Simulation summary

With DD-r2SCANH, we obtain for orthorhombic ordered Ga0.75Al0.25P0.25As0.75 (Pmm2) (-0.75% [010] uniaxial strain) a computed bandgap of 1.94 eV.
Calculations on tetragonal MgAlIn2 (I-4m2) ((001) in-plane biaxial strain of +1.5%) with HSE06 yield a computed bandgap of 0.00 eV.
With OFR2, we obtain for Nb6PtGa (Pm-3) (on the lattice of Mo6PtGa) a computed bandgap of 0.00 eV.
With PBEsol, we obtain for monoclinic Al4N2PSb (Pm) (+1.5% uniaxial deformation along [001], cell otherwise fixed) a computed bandgap of 0.00 eV.
With HSE06, we obtain for MnPd2O6 (P-31m) a computed bandgap of 2.56 eV.
Calculations on cubic CrCo3 (Pm-3m) (constrained to the CrPd3 lattice) with HSE06 yield a computed bandgap of 0.00 eV.
With PBEsol, we obtain for orthorhombic Mn2Co3Ga (Cmmm) a computed bandgap of 0.00 eV.
With DD-RSH-CAM, we obtain for cubic ordered RbCd0.5Zn0.5F3 (Fm-3m) a computed bandgap of 9.35 eV.
Calculations on rhombohedral Pb3Ge5 (R3m) (constrained to the Sn3Ge5 lattice) with HSE06 yield a computed bandgap of 0.00 eV.
Calculations on orthorhombic ordered Zr3Se0.5S1.5 (Amm2) with HSE06+D3(BJ) yield a computed bandgap of 0.00 eV.
With PBEsol, we obtain for orthorhombic ZrTi2O (Imma) a computed bandgap of 0.00 eV.
Calculations on monoclinic Cu2SnSTeSe (P21) with M06-HF yield a computed bandgap of 5.68 eV.